First-principles data

formula	case	functional	remark	Bader partial charge on the hafnium atom [e]	total Bader charge of the ligands [e]	distance the Hf atom is displaced outwards [Å]	shortest Hf–surface bond length [Å]	number of bonds still linking the Hf atom to the surface
bare monoclinic HfO2(-111)	top Hf atom (originally bonded to 6 O) carrying 1 OCH3 (the surface has 1 H on its O atoms), 1.31 nm² cell	r2SCAN+rVV10	-	2.74	-0.71	-0.01	2.03	6
Cl-covered monoclinic HfO$_2$($\bar{1}$11), 9.2 Cl atoms/nm²	top Hf atom (originally bonded to 4 O and 3 Cl) carrying 2 THF, 1.31 nm² cell	r2SCAN+rVV10	a state may be metastable; crowded by its periodic images; includes the strain of a crowded layer	2.56	0.18	4.53	2.54	1
HfF4(100)	top Hf atom (originally bonded to 6 F) carrying 3 Me2amd (the surface has 3 F fewer; Me2amd = N,N'-dimethylacetamidinate), 1.52 nm² cell	r2SCAN+rVV10	a state may be metastable	2.65	-1.48	1.80	2.13	2